Compound & Symmetry & Functional & Bulk modulus K [GPa] \\
\hline
EuBN & Cmcm & r²SCAN & 105 \\
K2HfBr6 & #225 & r2SCAN+rVV10 & 18 \\
Sm3Mg7Ga4 & #12 & r²SCAN & 56 \\
Li3BS3 & #62 & r²SCAN & 28 \\
ordered CdTe0.75S0.25 & #115 & r2SCAN+rVV10 & 47 \\
Hf6Al2N & #225 & GGA-PBEsol & 138 \\
Nd6P4Te & Cmcm & r²SCAN & 68 \\
Ho2CF2 & #164 & r2SCAN+rVV10 & 139 \\
Mn2Fe3Al4 & P1 & r²SCAN & 118 \\
CuAl31O48 & R3 & r²SCAN & 254 \\
CsRe6Se8I3 & #14 & r2SCAN+rVV10 & 24 \\
DySe2 & #129 & r2SCAN+rVV10 & 87 \\
Mg2CrGa3 & Cmcm & r²SCAN & 70 \\
Sr3Ga3N5 & #2 & r²SCAN & 103 \\
Ag8Mg3Ga4WF28 & #6 & r²SCAN & 52 \\
SrIr2Ge2 & #139 & r²SCAN & 105 \\